Calculated properties

According to r2SCAN, the recoil ejection of Hf from the surface of reconstructed m-HfO2(001) (initially bare) with 0.9 per nm² of O→2 Br substitutions (kick along the outward normal to Hf, 5 Hf-O and 1 Hf-Br bonds to the surface, 1.92 Å below the highest atom, 1.06 nm² cell at 0 K) has an average Hf-O bond length to the surface before the kick of 2.08 Å, a pre-recoil Hf–Br bond distance between the kicked species and the surface of 2.81 Å, a pre-recoil Bader charge Q_B of the Hf that receives the kick of 2.54 e, a pre-recoil average Bader net charge of the bromine atoms bonded to it of -0.65 e and a pre-recoil average Bader net charge of the oxygen atoms bonded to it of -1.27 e.